First-principles data

formula & system & theory & remark & result \\
\hline
SiCl3I adsorbed on the Si-terminated (112) surface of tetragonal WSi2 & - & rev-vdW-DF2 & - & longest Cl-Si bond length in the adsorbate 2.05 Å; length of the Si–I bond in the adsorbed state 2.44 Å \\
SiCl4 adsorbed on Si-terminated tetragonal MoSi2(112) precovered with 7.3 N per nm² & 1.24 nm² cell & rev-vdW-DF2 & the surface itself rearranges; the layer has a lower arrangement that the search missed; may include a further rebuilding of the surface & longest Cl-Si bond length in the adsorbate 2.05 Å \\